Computed values

Calculations on Co1 Pd1 V6 (Pm-3) with LDA yield a cell volume per atom of 12.4 Å³/atom.